Task: estimate the ωB97X-D3(BJ) result for the bimolecular oxidative-addition reaction between Pt(CH$_3$)$_2$(CO)(g) and GeH$_4$(g) producing PtH(GeH$_3$)(CH$_3$)$_2$(CO)(g) (remark: a species has a lower, rearranged form; the bond is only partly broken in the product).
Answer: r_Ge–H (broken bond, product geometry) 1.74 Å, product Mayer bond order for the broken germanium–hydrogen bond 0.49, r_Pt–Ge (new bond, product geometry) 2.52 Å, Mayer bond order of the new Pt-Ge bond in the product 0.54, r_Pt–H (new bond, product geometry) 1.68 Å and Mayer bond order of the new Pt-H bond in the product 0.45